The etch step (*O)3Si(OH) + HF(g) → (*O)2SiF(OH) + *OH (HF breaking the Si-O back bond, with a neighbouring group of the surface as the proton's relay) on OH-covered amorphous SiO₂ (4.1 nm⁻²) (starting geometry around one Si atom: Si-O bonds of 1.59, 1.61, 1.64 and 1.65 Å, in a cell of 1.45 nm²) was studied in ωB97M-V//r2SCAN+rVV10 (remark: not checked against measurements; one patch of a glass that a learned potential made; one site of one small amorphous model; the surface is metastable, as it has a lower form), where its E_ads before reaction (negative = bound) equals -0.70 eV, its energy change from the separated reactants to the product equals -1.27 eV and its reaction energy ΔE = E(product) − E(separated reactants), most favorable site found equals -1.39 eV.

The reaction Hf(NEtMe)4 → Hf(NEtMe)3* + NEtMe* (dissociative adsorption) on clean buckled-dimer Si(100)-p(2×2) (periodic surface cell, 1.18 nm²) was studied in RPBE//r2SCAN+rVV10 (remark: not checked against measurements), where its E_ads before reaction (negative = bound) equals -1.06 eV and its E_rxn at the most stable site found (product vs. separated reactants) equals -1.25 eV.